Computed values

[RS-DDH] In8Te4Se3S (P3m1), Sb_Te (site 1 of 4), 1 out of 12 (remark: doubtful): total spin moment ms of the cell = 0.500 Bohr magnetons, maximum local spin moment = 0.122 Bohr magnetons
[r2SCAN] CaNi4Au8 (C2/m): N(E) within ~0.4 eV of EF = 0.729 states/eV per atom
[PBEsol] Ni3Sb4O6F6 (I-43m) (remark: not the ground state): maximum local spin moment = 1.665 Bohr magnetons
[r2SCAN] Co5Ni (10-10) (P-62m), slab thickness = 7.4 Å: net magnetic moment μ = 1.70 μB per atom
[PBEsol] Hf2In5, slab cut parallel to the (100) plane, approx. thickness 10 Å, Tl instead of the outermost In: E_vac − EF = 3.84 eV
[HSE06+D3(BJ)] SiBiSe3 (R-3): calculated widest gap in the density of states around EF = 1.327 eV, calculated highest occupied to lowest unoccupied eigenvalue gap = 1.327 eV
[vdW-DF2] FeCo5, slab cut parallel to the (010) plane, approx. thickness 10 Å, Ni instead of the outermost Co: net magnetic moment μ = 1.46 μB per atom
[r2SCAN] SmRu3B2 (P6/mmm), La_Sm, 1 out of 6: substitution energy E_sub = -0.24 eV